Calculated properties

formula  space group  case  method  remark  result
monoclinic In6Se5S  Cm, #8  sheet, 2-layer  PBE+D3  doubtful  ionization potential 5.83 eV
monoclinic ReCsN2F2  C2/c, #15  -  PBE0@PBE  -  calculated band gap 2.70 eV
monoclinic Zr2N2S  C2/m, #12  Cl_S center, +2.4% biaxial strain in the (11-20) plane, 1/7 doping  PBEsol  -  substitution energy 0.15 eV
trigonal Zn3MgS2Se2(11-20) surface  P3m1, #156  film thickness 4.0 Å  PBE  -  ionization potential 6.14 eV